At the WC level, Zr replacing Hf in Al4TaHf [F-43m, No. 216] (sublattice concentration 1/4) shows a mean density of states in a window of roughly ±0.4 eV centred on EF of 0.461 states/eV per atom. According to rMS-RPBEl, a neutral Y monovacancy (18-fold site) in Al2Cu9Y3 [C2/m, No. 12] (28-atom simulation cell) has a mean density of states in a window of roughly ±0.4 eV centred on EF of 0.508 states/eV per atom. According to DFT-PBEsol, Ag substituting for Zn in Ti2TaZn6 [P6/mmm] (1 in 18) has a mean density of states in a window of roughly ±0.4 eV centred on EF of 0.715 states/eV per atom. According to r2SCAN+SOC, a neutral Ru monovacancy in In5RuLa [P4/mmm, No. 123] (28-atom simulation cell) has a mean density of states in a window of roughly ±0.4 eV centred on EF of 0.396 states/eV per atom. According to DFT-r2SCAN, a neutral Pd-on-Ge antisite in SrPdMnGe2 [I-4m2] (25-atom cell) has a mean density of states in a window of roughly ±0.4 eV centred on EF of 0.442 states/eV per atom, an electron spin polarization in an energy window around EF of 10.26 %, a net μ_spin per cell of 18.51 μB and a maximum site-projected spin moment of 4.047 μB. At the r2SCAN-L level, CuAgSb2 [Pm] shows a mean density of states in a window of roughly ±0.4 eV centred on EF of 0.446 states/eV per atom. At the DFT-r2SCAN level, As replacing Ge (6-fold site) in HfGe2 [C2/c, No. 15] (sublattice concentration 1/20) shows a mean density of states in a window of roughly ±0.4 eV centred on EF of 0.311 states/eV per atom. At the r2SCAN+rVV10 level, Ag replacing Pd in Pd2Pt9Ti [P4/mmm, No. 123] (sublattice concentration 1/4) shows a mean density of states in a window of roughly ±0.4 eV centred on EF of 0.967 states/eV per atom. At the DFT-PBEsol level, Y replacing Hf in Pt6CrHf [P4/mmm, No. 123] (sublattice concentration 1/4) shows a mean density of states in a window of roughly ±0.4 eV centred on EF of 0.887 states/eV per atom, an electron spin polarization in an energy window around EF of 52.02 %, a net μ_spin per cell of 10.9 μB and a maximum site-projected spin moment of 2.925 μB. At the TM level, Cd replacing Sn in BiSn2Pd9 [P4/mmm, No. 123] (12.5% Cd-doped) shows a mean density of states in a window of roughly ±0.4 eV centred on EF of 0.328 states/eV per atom. At the v2-sregTM level, AlAgMo3Nb3 [R3, No. 146] shows a mean density of states in a window of roughly ±0.4 eV centred on EF of 1.079 states/eV per atom. At the DFT-HSE06 level, Nb replacing Mg in AlB2-type MgB2 (sublattice concentration 1/8) shows a mean density of states in a window of roughly ±0.4 eV centred on EF of 0.210 states/eV per atom.